1. orthorhombic potassium copper neptunium sulfide KCuNpS3 (No. 63): r²SCAN band centre from the valence band top (filled shells, Np 5f) -0.77 eV, electrons per atom (filled shells, S 3p) 4.7, band centre from the valence band top (filled shells, S 3p) -2.69 eV
2. RbC2N3 (P21/c): r2SCAN shifted to the HSE06 gap refractive index at long wavelengths 1.72, electronic permittivity 2.97, refractive index at 589 nm 1.77, birefringence at long wavelengths 0.498, birefringence at 589 nm 0.559, Abbe number 23
3. orthorhombic Zr2Co3Ga4 intermetallic (No. 69): r²SCAN resistivity times mean free path along worst axis 30.4 ×10⁻¹⁶ Ω m²
4. orthorhombic Sc3Pd4In4 intermetallic (No. 71): r²SCAN colour CIELAB (L*) 79, colour CIELAB (a*) 2, colour CIELAB (b*) 9, colour CIELAB (C*) 9
5. monoclinic As4Ca5P4 (No. 12): r²SCAN volume 23.9 Å³ per atom
6. orthorhombic Mg3Rh3In2 intermetallic (No. 47): r²SCAN formation energy -0.47 eV per atom
7. Y3Pd7As4 (C2/m): r²SCAN nearest neighbours (Pd–As) 2.50 Å, nearest neighbours (Y–Pd) 2.97 Å, nearest neighbours (Y–As) 2.99 Å
8. trigonal Ta2C (ditantalum carbide) (No. 162): r²SCAN unscreened plasma energy of free electrons 3.54 eV, least unscreened plasma energy over polarisations 3.26 eV, lowest plasmon 22.77 eV, sunlight absorbed by an opaque piece 47 %, daylight through a 10 nm film 22 %, width of hyperbolic range 0.00 eV
9. BaAu6Sn4 (P-6): r²SCAN interband ε2 (0.5 eV) 120, interband ε2 (0.75 eV) 77, interband ε2 (1 eV) 63, interband ε2 (1.25 eV) 45, interband ε2 (1.5 eV) 33, interband ε2 (2 eV) 19
10. tetragonal magnesium rhodium germanide Mg4Rh5Ge (No. 123): r²SCAN nearest neighbours (Rh–Ge) 2.57 Å, nearest neighbours (Mg–Rh) 2.64 Å
11. cubic La12Ni6Al intermetallic (No. 204): r²SCAN interband ε2 (3 eV) 12, interband ε2 (5 eV) 5.8
12. Nb2Pd3Pt4 (C2/m): r²SCAN colour CIELAB (L*) 80, colour CIELAB (a*) 1, colour CIELAB (b*) -2, colour CIELAB (C*) 3
13. orthorhombic thallium barium oxide Tl2Ba2O5 (No. 62): r²SCAN hole mass (along b) 0.53 m_e, hole mass (along a) 0.70 m_e, hole mass (along c) 0.72 m_e
14. rhombohedral MgZn17In intermetallic (No. 160): r²SCAN electrons per atom (filled shells, Zn 3d) 10, band centre from the Fermi level (filled shells, Zn 3d) -7.95 eV, electrons per atom (filled shells, In 5s) 1.7, band centre from the Fermi level (filled shells, In 5s) -5.62 eV, electrons per atom (filled shells, In 5p) 3.2, band centre from the Fermi level (filled shells, In 5p) -3.62 eV
15. Na2ZnF5 (Immm): r²SCAN magnetisation 0.11 T, spin polarisation at Fermi level -100 %
16. rhombohedral strontium ruthenium oxide Sr3RuO6 (No. 148): r²SCAN mean Bader basin volume (Sr) 17.4 Å³, mean Bader basin volume (Ru) 9.5 Å³, mean Bader basin volume (O) 16.0 Å³
17. trigonal cesium rubidium manganese bromide Cs3RbMn2Br9 (No. 164): r2SCAN+U+rVV10 magnetic moment 0.60 μB per atom
18. tetragonal Mg5InAl2 intermetallic (No. 140): r²SCAN width of hyperbolic range 0.00 eV, mean interband ε2 from 800 to 2500 nm 78
19. monoclinic Ba4PtAu2 intermetallic (No. 12): r²SCAN formation energy -0.71 eV per atom
20. orthorhombic YMg intermetallic (No. 65): r²SCAN magnetic moment 0.00 μB per atom
21. monoclinic Co2O5P (No. 15): HSE06 calculated least direct gap 2.33 eV
22. monoclinic Ag3O14P2Sb3 (No. 14): r²SCAN elastic constant (C11) 238 GPa, elastic constant (C12) 33.6 GPa, elastic constant (C13) 71.1 GPa, elastic constant (C22) 220 GPa, elastic constant (C23) 88.8 GPa, elastic constant (C33) 213 GPa
23. K5Li2EuF10 (Pnma): r²SCAN magnetic moment 0.33 μB per atom
24. trigonal La2Ni4GaAl intermetallic (No. 164): r²SCAN electrons per atom (filled shells, La 5d) 2.2, band centre from the Fermi level (filled shells, La 5d) -2.45 eV, electrons per atom (filled shells, La 4f) 0.2, band centre from the Fermi level (filled shells, La 4f) -1.76 eV, electrons per atom (filled shells, Ni 3d) 8.9, band centre from the Fermi level (filled shells, Ni 3d) -1.94 eV
25. triclinic C24H30S2Se4 (No. 2): r2SCAN+rVV10 electrons per atom (filled shells, S 3p) 3.9, band centre from the valence band top (filled shells, S 3p) -4.98 eV
26. rhombohedral barium beryllium manganese chloride BaBe2MnCl8 (No. 148): r2SCAN+U hole mass (in the ab plane) 3.0 m_e, hole mass (along c) 7.9 m_e
27. hexagonal NbPtCu intermetallic (No. 187): r²SCAN (remark: metallic, and in good metals electrons carry most of the heat) electronic thermal conductivity by Wiedemann Franz at 300 K 30 W/(m K), bulk over shear modulus 2.96, longitudinal sound speed 4.98 km/s, transverse sound speed 2.40 km/s, mean sound speed 2.70 km/s, Debye temperature 327 K, minimum lattice thermal conductivity 0.90 W/(m K)
28. tetragonal VSbO4 (vanadium antimonate) (No. 109): r²SCAN mean spins with what they induce (V) 2 μB
29. cubic V6PdPt intermetallic (No. 200): r²SCAN field gradient Vzz (V) 0.95 ×10²¹ V/m², field gradient's asymmetry (V) 0.90, quadrupole coupling size (V) 1.19 MHz, highest NQR line (V) 0.233 MHz, field gradient Vzz (Pd) -0.24 ×10²¹ V/m², field gradient's asymmetry (Pd) 0.22
30. tetragonal SrWO4 (strontium tungsten oxide) (No. 125): r²SCAN electron density of states mass 1.4 m_e, effective density of conduction states at 300 K 4.3e+19 per cm³, distance to the next conduction band 0.34 eV, hole mass 3.7 m_e, hole density of states mass 12 m_e, effective density of valence states at 300 K 9.9e+20 per cm³
31. Ag2PoBr8 (C2/m): r2SCAN+rVV10 formation energy -0.34 eV per atom
32. hexagonal BaZn3 intermetallic (No. 194): r²SCAN volume 25.7 Å³ per atom